Calculated properties

With PBEsol, we obtain for Mg3ZnSeSTe2 (Pm) (2 + 2 superlattice) a formation energy of -0.90 eV per atom.

Calculations on SrCu2O2 (I41/amd) with vdW-DF2 yield a hole mass (harmonic mean over directions) of 1.000 m_e.

With MACE-MPA-0 (machine-learned potential), we obtain for Ta2MoFe (P4/mmm) a formation energy of -0.17 eV per atom.

Calculations on InAl2NAsP (Pc) (2 + 2 superlattice) with PBEsol yield a computed band gap of 0.00 eV.

With OFR2, we obtain for ScZr3P2 (I4mm) a density of states within about 0.4 eV of the Fermi level of 0.607 states/eV per atom.

With r2SCAN, we obtain for Zr6Al2BC (Fm-3m) (1/1 SL) a formation energy of -0.54 eV per atom.

With PBEsol, we obtain for Y2InGaC2O2 (P3m1) (1/1 SL) an electron effective mass of 0.66 electron masses.

With N12, we obtain for Li2AgAuP4 (P1) (1/1 SL) an electron effective mass of 0.45 electron masses.

Calculations on cubic perovskite yttrium orthoaluminate (Pm-3m) with evGW0@r²SCAN yield a median energy of the optical transitions of 11.13 eV.

Calculations on Fe6RuIr (P-6m2) (1/1 SL) with SevenNet-0 (machine-learned potential) yield a formation energy of -0.08 eV per atom.

Calculations on Ti2AlO (P63/mmc) with BEEF-vdW yield a volume of 13.1 Å³ per atom.

Calculations on HfTaTeSSe2 (Pm) (1/1 SL) with rVV10 yield a formation energy of -0.94 eV per atom.